With PBE0-D3(BJ) on r2SCAN+rVV10 geometries, we obtain for one CO2 molecule in BSG dielectric containing four boron atoms per 15 silicon atoms (represented by Si30B8O72) (at one cell's bottleneck, in a ring of 6 Si, 2 B and 8 O atoms, centred 1.98 Å from the nearest atom of the undisturbed glass, closest contact C to O 2.32 Å) (remark: not checked against measurements; the glass is a bond-switching model) a bottleneck energy of the easiest permeation path through the glass, relative to the permeant in vacuum of 0.92 eV and a bottleneck energy of the easiest diffusion path through the glass, relative to the most stable site of 1.36 eV.
With PBEsol + Kubo-Greenwood, we obtain for randomly distributed substitutional Cl on Si sites in orthorhombic ZrSi2 (Cmcm) (5.9 per 100 lattice sites, or 9% of the Si sites, atoms at rest, averaged over directions) a residual (zero-temperature) resistivity of 141 micro-ohm cm and a ρ_res/c (c = defect concentration) of 24 μΩ cm per % of sites.
With r2SCAN on r2SCAN+rVV10 geometries, we obtain for an Al atom (in C2H6Al; bonded to 2 C, and to 2 O of the surface) of the adsorbed product of the step O-H* + AlMe3 → O-AlMe2* + CH4 on (111) surface of TiN with a full oxygen overlayer where the next nitrogen layer would lie and hydrogen on every third oxygen atom (coverage 1.08 per nm²) (remark: an idealized termination; the product may have lower forms) an initial-state Bader charge of Al (no core hole) of 2.35 e, a final-state Bader charge of Al, including the core-hole charge of 2.52 e and a Bader electrons gained by the adsorbate upon core-hole creation (overestimates the charge transfer) of 0.40.
With harmonic transition-state theory on optB88-vdW//rev-vdW-DF2, we obtain for the Ir(acac)(CO)2* → Ir(acac)(CO)* + CO* step on iridium (211) bearing 2.2 Si per nm² (1.82 nm² cell, acac: acetylacetonate) (remark: the same calculation in rev-vdW-DF2 missed its lab check on clean surfaces' barriers; may be too fast, as any rise to the separated fragments isn't counted) a lg(k_fwd/s⁻¹) at 200 °C of 12.5, a lg(k_fwd/s⁻¹) at 300 °C of 12.7, a lg(k_fwd/s⁻¹) at 400 °C of 12.8 and a log₁₀ of the surface reaction probability per collision from the gas phase at 300 °C of 0.0.
Calculations on an O atom (neighbours Ga at 1.83 Å (which has 4 O), Ga at 1.84 Å (4 O), In at 2.46 Å (6 O); 2.91 Å from the defect) at an O vacancy (charge +1; the missing O was bonded to 3 Ga; nearest metals Ga at 1.6 Å, Ga at 1.8 Å, Ga at 2.1 Å, In at 3.1 Å and Ga at 3.6 Å) in a-In-Ga-O (cation ratio In:Ga = 1:2) with DFT-r2SCAN (remark: a learned potential made the glass; it may ionize in a larger cell; this form is never the stable one in HSE06) yield a Ns↑ − Ns↓ in the atom's PAW sphere of 0.007 electrons and a p-orbital spin population in the atom's PAW sphere of 0.052 electrons.
Calculations on a defect pair of Ge replacing La and H at an interstitial site (Ge_La–H_i) in A-La2O3 (charge +1, spin 1/2, about Cs symmetry, nucleus: La with 7 O at 2.34 to 2.68 Å, 3.46 Å from the atom with the most spin, mean of 2 alike) with DFT-HSE06 (remark: this charge is never the stable one) yield a site spin magnetisation (Voronoi-cell integration) of 0.005 electrons, an atomic d spin population ρd (PAW sphere) of 0.002 electrons and a f-orbital spin population in the atom's PAW sphere of 0.001 electrons.
With rev-vdW-DF2, we obtain for a van der Waals heterostructure of monolayer SnS2 on polar monolayer In2Te3 (α-In2Se3 structure) (2×2 on √3×√3 cells, rotated by 30°, the polar layer strained to fit, the polar layer's dipole towards SnS2, which lies on its fourfold side) (remark: not checked against measurements; rough, as the gap is nearly or fully closed) an electrostatic potential difference (top vacuum minus bottom vacuum) of -0.002 V.
Calculations on the band of the symmetric Si-N stretch of NH bonded to two Si (mixed with the antisymmetric Si-O stretch of O bonded to C and Si; the lower in wavenumber of 2 such; one mode per cell) at the reacting site after the step N-H* + Si(nPr)(OMe)3 → N-Si(nPr)(OMe)2* + MeOH on β-Si3N4(0001) with NH2 and NH coverages of 6.0 and 6.0 nm⁻² (1.5 nm² cell) with DFT-PBEsol (remark: such values missed their lab check in r2SCAN+rVV10; the product may have lower forms) yield a harmonic normal-mode frequency of 751 cm-1.
With rev-vdW-DF2, we obtain for the reaction of adsorbed Cp with adsorbed atomic O to form adsorbed cyclo[CCHCHCHCH] and adsorbed OH on Cu(111) (remark: this method missed its lab check) an energy barrier measured from the isolated adsorbed reactants of 1.12 eV.
Calculations on a bilayer of H-MoSTe (S-Mo-Te from the bottom) with its upper layer shifted 5/6 of the cell's long diagonal from AbA AcA stacking (sites lettered from the bottom, anions in capitals, AbA BaB is at 1/3) with r2SCAN+rVV10 (remark: not checked against measurements; rough, as the gap is nearly or fully closed) yield a ΔE relative to AbA BaB stacking of 54.49 meV per unit cell, a spacing of the atomic planes bounding the van der Waals gap of 3.674 Å and an electrostatic potential of the top vacuum region relative to the bottom one of 2607.7 mV.
Calculations on a complex of one oxygen vacancy and 2 fluorine atoms near the interface of SiO2 on GaN(1-100) (0.7 Å into the amorphous SiO2 from interface 1) with DFT-HSE06 (remark: one site in one model; not checked against measurements) yield a defect passivation energy with a reservoir of F2 molecules and a mid-gap Fermi level in GaN (negative for an exothermic reaction) of -7.70 eV and a passivation reaction energy (negative if exothermic) from 2 HF, releasing H2 (Fermi level at mid-gap of GaN) of -1.89 eV.
Calculations on zinc blende AlN co-doped with 16.7% Sr and 16.7% Ge on the cation sites (stress-free, one quasi-random Al32Sr8Ge8N48 cell) with r2SCAN+rVV10 (remark: not checked against measurements) yield a lattice parameter a of 4.562 Å.